{"formula": "O₂ adsorbed on Ir(111) precovered with 2.5 Me-amd per nm²", "case": "1.61 nm² cell, Me-amd: N,N'-dimethylacetamidinate", "xc": "RPBE//rev-vdW-DF2", "remark": "the same calculation in rev-vdW-DF2 missed its lab check on clean surfaces; an adsorbed state may be short-lived; the clean surface's cell may differ in width", "coverage-induced change in adsorption energy from the clean surface (positive if weaker) [eV]": -0.32}